compound  case  method  remark  quadrupole coupling C_Q of ¹¹⁵In [MHz]
amorphous InGaZnO₄  In atom (bonded to 5 O; to 6 O without the defect; 2.42 Å from the defect) at an O vacancy (charge +2; the missing O was bonded to 1 In, 1 Ga and 2 Zn; nearest metals Ga at 2.0 Å, Zn at 2.1 Å, Zn at 2.2 Å, In at 2.4 Å and Ga at 3.5 Å)  LAK on r2SCAN geometries  such values missed their lab check, which had only other elements; a learned potential made the glass  246